We ran r2SCAN with HSE06 band edges on the V_{Cu} defect in CuP₃Si₂ (space group Cc, No. 9) and found that its transition level above valence band (0/-1) is 0.05 eV and its transition level below conduction band (0/-1) is 0.93 eV.
We ran HSE06 on the V_{As} defect in CuPt-ordered AsIn₂P (remark: further charges may be stable) and found that its transition level above valence band (+3/+1) is 0.05 eV, its transition level below conduction band (+3/+1) is 0.78 eV, its transition level above valence band (+1/-1) is 0.75 eV and its transition level below conduction band (+1/-1) is 0.08 eV.
We ran DD-RSH-CAM on the O_{P} defect in NaP₁₅ (space group P-1, No. 2) (site multiplicity 2, Wyckoff letter i, coordinates 0.11, 0.91, 0.35) and found that its transition level above valence band (+1/-1) is 1.56 eV and its transition level below conduction band (+1/-1) is 0.63 eV.
When the N_{Te} defect in Cu₂MgSnTe₄ (space group I-42m, No. 121) is calculated with DD-RSH-CAM, the transition level above valence band (0/-1) is 0.06 eV and the transition level below conduction band (0/-1) is 1.11 eV.
When interstitial Pb in rock-salt PbTe (space group Fm-3m) is calculated with r2SCAN+rVV10 with HSE06 band edges (remark: further charges may be stable), the transition level above valence band (+2/0) is 0.99 eV and the transition level below conduction band (+2/0) is 0.16 eV.
We ran HSE06 on the Mg_{Li} defect in B₁₀CaH₄Li₄O₂₀ (space group Pnc2, No. 30) (4c lattice site at (0.32, 0.55, 0.19) in reduced coordinates) and found that its transition level above valence band (+1/-1) is 4.64 eV and its transition level below conduction band (+1/-1) is 2.22 eV.
When the Si_{Al} defect in Al₂As₃Ga (space group Cc, No. 9) (Wyckoff position 4a (0.0, 0.25, 0.5)) is calculated with DD-RSH-CAM, the transition level above valence band (+1/0) is 2.12 eV and the transition level below conduction band (+1/0) is 0.04 eV.
When Zr on Er's site in NaErO2 (space group C2/c) (site 4e at 0 0.31 0.25) is calculated with DD-RSH-CAM (remark: further charges may be stable; 4f levels left out), the transition level above valence band (+1/0) is 6.63 eV, the transition level below conduction band (+1/0) is 0.92 eV, the transition level above valence band (0/-1) is 7.06 eV, the transition level below conduction band (0/-1) is 0.49 eV, the transition level above valence band (-1/-2) is 7.51 eV and the transition level below conduction band (-1/-2) is 0.05 eV.